Within ωB97M-V/SMD//B3LYP-D4 with no outer waters, the aqueous conversion of [AsO2(HO2)(OH)]⁻ (tetrahedral, singlet, ligand bound by 1 O, protonated at O) to [As(HO2)(OH)5]⁻ (octahedral, singlet, ligand bound by 1 O, protonated at O) (balanced by liquid water; ligand, in any protonation state: peroxide) (remark: not checked against measurements) is found to have a standard Gibbs energy change (ΔG°, 25 °C) of 28.3 kJ/mol.
Within LC-ωPBE-D3(BJ)/SMD//B3LYP-D4 with no outer waters, the aqueous conversion of [Ba(C3H2O4)(H2O)6] (distorted dodecahedral, singlet, ligand bound by 2 carboxyl O) to [Ba(C3H2O4)(H2O)7] (square antiprismatic, singlet, ligand bound by 1 carboxyl O) (balanced by liquid water; ligand, in any protonation state: malonate) (remark: not checked against measurements) is found to have a standard Gibbs energy change (ΔG°, 25 °C) of 8.7 kJ/mol.
Within LC-ωPBE-D3(BJ)/SMD//B3LYP-D4 with no outer waters, the aqueous conversion of [Al(HCO3)(OH)(H2O)4]⁺ (octahedral, singlet, ligand bound by 1 O, protonated at O) to [Al(HCO3)(OH)(H2O)3]⁺ (trigonal bipyramidal, singlet, ligand bound by 1 O, protonated at O) (balanced by liquid water; ligand, in any protonation state: carbonate) (remark: not checked against measurements) is found to have a standard Gibbs energy change (ΔG°, 25 °C) of 14.4 kJ/mol.
the aqueous conversion of [Cu(SO4)(H2O)5] (octahedral, doublet, ligand bound by 1 sulfuryl O) to [Cu(SO4)(H2O)3] (square pyramidal, doublet, ligand bound by 2 sulfuryl O) (balanced by liquid water; ligand, in any protonation state: sulfate) was studied in r2SCAN-D4/SMD//B3LYP-D4 with no outer waters (remark: not checked against measurements), where its standard Gibbs energy change (ΔG°, 25 °C) equals -1.9 kJ/mol.
Within PBE0-D3(BJ)/SMD//B3LYP-D4 with no outer waters, the aqueous conversion of [MoF3(OH)3]²⁻ (octahedral, triplet) to [MoOF3(OH)]²⁻ (trigonal bipyramidal, singlet) (water gained or lost referenced to the liquid) (remark: not checked against measurements; a species may have a lower form) is found to have a standard Gibbs energy change (ΔG°, 25 °C) of 53.8 kJ/mol.
the aqueous conversion of [Cu(C10H12N2O8)]²⁻ (octahedral, doublet, ligand bound by 2 amine N and 4 carboxyl O) to [Cu(C10H12N2O8)(H2O)]²⁻ (octahedral, doublet, ligand bound by 2 amine N and 3 carboxyl O) (balanced by liquid water; ligand, in any protonation state: ethylenediaminetetraacetate) was studied in ωB97M-V/SMD//B3LYP-D4 with 12 explicit outer waters and a learned potential's vibrations (remark: not checked against measurements; unsure by about 10 kJ/mol), where its standard Gibbs energy change (ΔG°, 25 °C) equals 13.0 kJ/mol.
the aqueous conversion of [NbO(O2)2(H2O)2]⁻ (roughly pentagonal bipyramidal, singlet, ligand bound by 4 O) to [Nb(O2)2(OH)2]⁻ (pentagonal pyramidal, singlet, ligand bound by 4 O) (balanced by liquid water; ligand, in any protonation state: peroxide) was studied in PBE0-D3(BJ)/SMD//B3LYP-D4 with no outer waters (remark: not checked against measurements), where its standard Gibbs energy change (ΔG°, 25 °C) equals -15.6 kJ/mol.
the aqueous conversion of [Fe(H2NSO3)(H2O)5]²⁺ (octahedral, sextet, ligand bound by 1 sulfuryl O) to [Fe(H3NSO3)(OH)(H2O)4]²⁺ (octahedral, sextet, ligand bound by 1 sulfuryl O, protonated at amide N) (balanced by liquid water; ligand, in any protonation state: sulfamate) was studied in LC-ωPBE-D3(BJ)/SMD//B3LYP-D4 with no outer waters (remark: not checked against measurements), where its standard Gibbs energy change (ΔG°, 25 °C) equals 8.1 kJ/mol.
the aqueous conversion of [Ni(NH3)(OH)(H2O)4]⁺ (octahedral, triplet) to [Ni(NH3)(OH)(H2O)3]⁺ (square pyramidal, triplet) (water gained or lost referenced to the liquid) was studied in LC-ωPBE-D3(BJ)/SMD//B3LYP-D4 with no outer waters (remark: not checked against measurements), where its standard Gibbs energy change (ΔG°, 25 °C) equals 2.2 kJ/mol.
the aqueous conversion of [Hf(C3H2O4)(OH)3(H2O)]⁻ (distorted octahedral, singlet, ligand bound by 2 carboxyl O) to [Hf(C3H2O4)(OH)3]⁻ (trigonal bipyramidal, singlet, ligand bound by 2 carboxyl O) (balanced by liquid water; ligand, in any protonation state: malonate) was studied in ωB97M-V/SMD//B3LYP-D4 with no outer waters (remark: not checked against measurements), where its standard Gibbs energy change (ΔG°, 25 °C) equals 19.7 kJ/mol.
the aqueous conversion of [Mn(C6H5N3)(H2O)5]²⁺ (octahedral, sextet, ligand bound by 1 ring N, protonated at ring N) to [Mn(C6H5N3)(H2O)4]²⁺ (trigonal bipyramidal, sextet, ligand bound by 1 ring N, protonated at ring N) (balanced by liquid water; ligand, in any protonation state: benzotriazole) was studied in r2SCAN-D4/SMD//B3LYP-D4 with no outer waters (remark: not checked against measurements), where its standard Gibbs energy change (ΔG°, 25 °C) equals 18.1 kJ/mol.
the aqueous conversion of [Cu(C5H7NO4)(H2O)]⁻ (distorted T-shaped, singlet, ligand bound by 1 amine N and 1 carboxyl O) to [Cu(C5H7NO4)(H2O)2]⁻ (T-shaped, singlet, ligand bound by 1 amine N) (balanced by liquid water; ligand, in any protonation state: L-glutamate) was studied in r2SCAN-D4/SMD//B3LYP-D4 with no outer waters (remark: not checked against measurements), where its standard Gibbs energy change (ΔG°, 25 °C) equals 6.3 kJ/mol.
Within ωB97M-V/SMD//B3LYP-D4 with no outer waters, the aqueous conversion of [Ca(OH)2(H2O)6] (distorted dodecahedral, singlet) to [Ca(OH)2(H2O)5] (capped trigonal prismatic, singlet) (water gained or lost referenced to the liquid) (remark: not checked against measurements) is found to have a standard Gibbs energy change (ΔG°, 25 °C) of -1.9 kJ/mol.
Within r2SCAN-D4/SMD//B3LYP-D4 with no outer waters, the aqueous conversion of [Ru(OH)3(H2O)3]⁺ (octahedral, triplet) to [Ru(OH)3(H2O)3]⁺ (octahedral, singlet) (remark: not checked against measurements) is found to have a standard Gibbs energy change (ΔG°, 25 °C) of 16.8 kJ/mol.
Within ωB97M-V/SMD//B3LYP-D4 with 12 explicit outer waters and a learned potential's vibrations, the aqueous conversion of [Pb(NH3)2(OH)(H2O)2]⁺ (square pyramidal, singlet) to [Pb(NH3)2(OH)(H2O)]⁺ (seesaw, singlet) (water gained or lost referenced to the liquid) (remark: not checked against measurements; unsure by about 10 kJ/mol) is found to have a standard Gibbs energy change (ΔG°, 25 °C) of 7.0 kJ/mol.
the aqueous conversion of [Cu(C10H12N2O8)(H2O)]³⁻ (distorted trigonal bipyramidal, singlet, ligand bound by 2 amine N and 2 carboxyl O) to [Cu(C10H12N2O8)(H2O)]³⁻ (trigonal bipyramidal, singlet, ligand bound by 2 amine N and 2 carboxyl O) (ligand, in any protonation state: ethylenediaminetetraacetate) was studied in LC-ωPBE-D3(BJ)/SMD//B3LYP-D4 with no outer waters (remark: not checked against measurements), where its standard Gibbs energy change (ΔG°, 25 °C) equals 3.2 kJ/mol.